First-principles data

crystal & system & theory & remark & energy of the highest point on the proposed path relative to the gas-phase reactant [eV] \\
\hline
reaction Mo(CH2CHCH2)Cp(CO)2* → Mo(CH2CHCH)Cp(CO)2* + H* on Mo(110) precovered with 1.7 (Cp) per nm² & in-plane cell area 1.75 nm² & rev-vdW-DF2 & this method missed its lab check on clean surfaces' barriers; no saddle, as the path falls straight to the products & -4.89 \\
dissociation step *Al(CH₃)₂F → *Al(CH₃)F + *CH₃ on the (0001) facet of Ru & - & r2SCAN+rVV10//rev-vdW-DF2 & the same calculation in rev-vdW-DF2 missed its lab check; no saddle, as the path falls straight to the products; a reactant or product has no intact minimum & -2.55 \\
reaction Al(CH3CH(CH3)O)(CH3)2* → Al(CH3CH(CH3)O)(CH3)* + CH3* on Al-terminated Al3Ti(110) & - & optB88-vdW//rev-vdW-DF2 & the same calculation in rev-vdW-DF2 missed its lab check; no saddle, as the path falls straight to the products; a reactant or product has no intact minimum & -1.90 \\